Calculated properties

Task: estimate the optPBE-vdW result for a neutral N-on-P antisite in Ga4N2PAs (space group Cm) (32-atom cell, from the pure elements) (remark: doubtful: it includes the strain energy of another functional's geometry).
Answer: formation enthalpy -0.6 eV

Task: estimate the mBEEF result for a neutral missing P atom (site 2 of 4) in InAl5P4As2 (space group Pm) (24-atom supercell, referenced to the pure elements) (remark: doubtful: it includes the strain energy of another functional's geometry).
Answer: formation enthalpy 4.6 eV

Q: What does r2SCAN+SOC give for neutral antisite Sb on the As sublattice in Ga2Al2AsSb3 (space group Pmm2) (32-atom supercell, referenced to the pure elements) (remark: doubtful: it includes the strain energy of another functional's geometry)?
A: The formation enthalpy is 0.5 eV.

Q: What does r2SCAN+SOC give for a neutral missing La atom in LaSe2 (lanthanum selenide) (space group C2/m) (24-atom supercell, Se-rich conditions) (remark: doubtful: it includes the strain energy of another functional's geometry)?
A: The formation enthalpy is 2.8 eV.